Crystal & Space group & System & Method & Remark & Result \\
\hline
amorphous ternary oxide containing indium and zinc in a mole ratio of 2 to 1 & - & O atom (bonded to 1 In and 2 Zn at 1.91 to 2.08 Å), quenched sample no. 8, free of defects & HSE06 on r2SCAN geometries & such values missed their lab check; a learned potential made the glass & ¹⁷O QCC (C_Q) 5.56 MHz \\
interstitial-type O defect near the boundary of non-crystalline HfO$_{2}$ on non-crystalline Al$_{2}$O$_{3}$ & - & host a-Al$_{2}$O$_{3}$, depth from interface 1: 1.5 Å, bonded neighbors: 2 O at q = +2, 2 Al and 1 Hf at q = -2 & HSE06 hybrid DFT & one site in one model & total spin moment in charge state -1 1 Bohr magnetons; distance from the O atom to its nearest bonded neighbor, Al, in the -1 charge state 1.818 angstrom; intrinsic atomic orbital charge, O atom, q = -1 -0.72 e; Hirshfeld spin moment of the O atom carrying the most spin, charge state -1 0.54 Bohr magnetons \\
O$_{3}$ adsorbed on the clean Ni(100) surface & - & molecular adsorption, coverage 1.04 nm⁻² & r2SCAN+rVV10 & at best metastable, as a reacted form is lower in r2SCAN+rVV10 & shortest adsorbate–surface O–Ni distance 1.89 angstrom; largest-magnitude change in O-O bond length on adsorption (signed) 0.195 angstrom \\
palladium silicide & P-62m, No. 189 & point defect $\mathrm{Hf_{Si}}$, most favorable crystallographically distinct site & PBEsol on r2SCAN geometries & not checked against measurements & dissolution energy of Hf with elemental bulk Hf and Si as reference states 0.60 eV \\